Calculated properties

r2SCAN run on AgScO2 (R-3m, No. 166) finished: theoretical E_g^dir = 2.83 eV
HSE06 run on Ca5Ge2N6 (C2/c, No. 15) finished: theoretical E_g^dir = 3.40 eV, theoretical band gap including spin-orbit coupling = 3.24 eV